DFT results

## Nb5Te4 [I4/m]
OFR2 results
DOS near E$_{F}$ (about ±0.4 eV): 0.654 states/eV per atom

## BaSrCa2Pt [P4/mmm]
rMS-RPBEl results
DOS near E$_{F}$ (about ±0.4 eV): 0.795 states/eV per atom

## hexagonal Co$_{3}$N, Si-on-Co substitution, 1 in 18
DFT-r2SCAN results
DOS near E$_{F}$ (about ±0.4 eV): 0.854 states/eV per atom
spin polarization around the Fermi energy: -53.62 %
total spin magnetic moment of the cell: 21.67 μ_B
maximum atom-resolved spin moment: 2.002 μ_B

## FeSi-type TcSi
DFT-PBEsol results
DOS near E$_{F}$ (about ±0.4 eV): 0.680 states/eV per atom

## Ba1 In5 Pt1 [P4/mmm]
HISS results
DOS near E$_{F}$ (about ±0.4 eV): 0.298 states/eV per atom

## Sc4 Se1 Te3 [C2/m]
DFT-PBEsol results
DOS near E$_{F}$ (about ±0.4 eV): 0.669 states/eV per atom
mixing energy relative to ScTe and ScSe in the P63/mmc structure: 35.96 meV per atom

## As2 Bi3 Sb1 Y6 [P$\bar{1}$], Ca-on-Y substitution (next to 3 As and 3 Bi), 1 in 18
optB88-vdW results
DOS near E$_{F}$ (about ±0.4 eV): 0.207 states/eV per atom

## Si10 Ti1 W4 [I4/mmm], Al-on-Si substitution (site 5 of 5), 5% Al
rVV10+SOC results
DOS near E$_{F}$ (about ±0.4 eV): 0.253 states/eV per atom

## α-NbPd$_{3}$, Ta-on-Nb substitution, 1 in 9
DFT-PBEsol results
DOS near E$_{F}$ (about ±0.4 eV): 0.489 states/eV per atom

## Nb3 Pt5 Ta1 [Imm2]
DFT-r2SCAN results
DOS near E$_{F}$ (about ±0.4 eV): 0.869 states/eV per atom
mixing energy relative to Ta$_{4}$Pt$_{5}$ and Nb$_{4}$Pt$_{5}$ in the I4/mmm structure: -2.472 meV per atom

## VIrAl2 [Fm-3m]
DFT-PBEsol results
DOS near E$_{F}$ (about ±0.4 eV): 0.605 states/eV per atom
spin polarization around the Fermi energy: 64.49 %
maximum atom-resolved spin moment: 2.032 μ_B

## Ca1 La2 N1 Sb1 [P4/mmm], neutral La vacancy, 30-atom cell
DFT-HSE06 results
DOS near E$_{F}$ (about ±0.4 eV): 0.448 states/eV per atom

## Ga3 La2 Pt4 Sc1 [P$\bar{4}$m2], neutral Sc antisite on the Pt site (site 2 of 3), 30-atom cell
DFT-r2SCAN results
DOS near E$_{F}$ (about ±0.4 eV): 0.637 states/eV per atom

## Au2 Cu1 Sn3 [Cmcm]
r²SCAN+SOC results
DOS near E$_{F}$ (about ±0.4 eV): 0.364 states/eV per atom

## Hf3 N1 Zn3 [Fd$\bar{3}$m], La-on-Hf substitution, 1 in 12
HISS results
DOS near E$_{F}$ (about ±0.4 eV): 0.450 states/eV per atom

## Y2AgAl8 [Cmmm], Zn substituting for Al (site 2 of 3), 1 in 24
MS-PBEl results
DOS near E$_{F}$ (about ±0.4 eV): 0.321 states/eV per atom